Calculated properties

Compound  Space group  Case  Method  Surface energy [J/m²]
TiNbIrPtB5  P-3m1  (0001) surface  r2SCAN meta-GGA  2.51
NiAlSi  R-3m  (11-23) surface, no spin  r2SCAN meta-GGA  1.74